DFT results

formula  space group  functional  ΔE_f [eV atom⁻¹]
NbTiScO₆  No. 102  r2SCAN  -3.31
AlYCO  No. 166  r2SCAN+rVV10  -1.88
Ti₄Cd₃S₈Cl₆  No. 147  r2SCAN+D4  -1.46
In₄Se₅  No. 6  r2SCAN  -0.58
MoSrKN₃  No. 9  BEEF-vdW  -0.68
Al₃Be  No. 221  r2SCAN  0.16
Na2Cu2ZrS4  C2/m  HSE06  -1.19
Pt₄La₃Ge₁₆  No. 139  r2SCAN  -0.46
TiNa₂Br₆  No. 162  r2SCAN+rVV10  -1.48
AcB6  Pm-3m  PBEsol  -0.55
LuNaF₄  No. 36  r2SCAN  -3.83
NaSbN2  I-42d  r2SCAN  0.08
NbLiO₂F₂  No. 119  r2SCAN+rVV10  -3.10
PbGe₅Te₆  No. 156  r2SCAN+rVV10  -0.10
Rb₂IO₆N  No. 31  r2SCAN+rVV10  -1.07
Li3OCl  Pm-3m  r2SCAN  -1.99
VZnAgO₄  No. 82  r2SCAN  -1.78
PdCl₃  No. 71  r2SCAN+rVV10  -0.62
Cu₃Cs₃P₂  No. 166  r2SCAN+rVV10  -0.39
GaMgLi₂  No. 225  r2SCAN  -0.21
Al₂Ir₂Mg  No. 139  r2SCAN+rVV10  -0.75
Tl₃BO₃  No. 176  r2SCAN  -1.45
Ti₂Mg₅Si₂C  No. 164  r2SCAN  -0.27
ThCa₂SiN₄  No. 122  r2SCAN  -1.40
InSbO₄  No. 109  HSE06  -1.50
Sm₃SbO₇  No. 63  r2SCAN  -3.17
LuZnSn  P63/mmc  r2SCAN  -0.55
CdCsP  No. 194  HSE06  -0.38
ScOBr  Pmmn  r2SCAN+rVV10  -3.08
TeSe₂  No. 164  optB86b-vdW  -0.02
CoLi₂F₄  No. 12  PBE+U  -2.82
GaB2P3O12  I-4  r2SCAN  -2.40